PBEsol run on Sc2InN3 (Cmcm, #63) finished: average volume per atom = 11.6 Å³/atom